optB86b-vdW+SOC run on Sr4BiMoH4 (Cmmm) (remark: doubtful: it includes the strain energy of another functional's geometry) finished: mixing enthalpy with respect to I4/mmm Sr2BiH2 and I4/mmm Sr2MoH2 = -23.05 meV/atom